Calculated properties

Decohesion at a (111) layer of tellurium atoms substituting for aluminum in aluminium (Fm-3m) (3.63 Te per nm² or 1 per 4 primitive cells of the plane, neutral cell, cut between atomic planes 2.30 Å apart) was studied in RPBE on rescaled r2SCAN geometries (remark: not checked against measurements; the guests' form in the crystal is probably only metastable), where its W_sep(with Te) − W_sep(pure) per Te atom for rigid cleavage equals -0.94 eV, its ideal cleavage strength (rigid separation, estimated at the opening where the r2SCAN stress peaks) equals 6.96 GPa and its relative change in maximum cleavage stress with respect to the pristine crystal, estimated at the separation where the r²SCAN traction peaks equals -35.6 %.
Within r2SCAN, decohesion at a (111) layer of tellurium atoms substituting for copper in copper (Fm-3m) (4.52 Te per nm² or 1 per 4 primitive cells of the plane, neutral cell, cut between atomic planes 2.06 Å apart) (remark: not checked against measurements) is found to have a W_sep(with Te) − W_sep(pure) per Te atom for rigid cleavage of -1.92 eV, a σ_max of the rigid traction–separation curve of 12.8 GPa and a relative shift of the maximum traction from the pure-crystal value of -42.3 %.
Cleavage through a sheet of Te on Si sites in the (111) plane of Si (Fd-3m) (1.95 Te per nm² or 1 per 4 primitive cells of the plane, neutral cell, cut between atomic planes 2.36 Å apart) was studied in r2SCAN (remark: not checked against measurements), where its W_sep(with Te) − W_sep(pure) per Te atom for rigid cleavage equals -2.66 eV, its σ_max of the rigid traction–separation curve equals 16.9 GPa and its relative shift of the maximum traction from the pure-crystal value equals -24.0 %.
Decohesion at a (0001) layer of tellurium atoms substituting for cobalt in cobalt metal (P6_3/mmc) (4.78 Te per nm² or 1 per 4 primitive cells of the plane, neutral cell, cut between atomic planes 1.98 Å apart) was studied in r2SCAN on rescaled PBEsol geometries (remark: not checked against measurements), where its W_sep(with Te) − W_sep(pure) per Te atom for rigid cleavage equals -1.93 eV, its rigid-block cohesive strength estimated at the separation of maximum traction in PBEsol equals 24.0 GPa and its peak traction change Δσ_max/σ_max,0 relative to the pure crystal (estimated at the PBEsol peak opening) equals -30.7 %.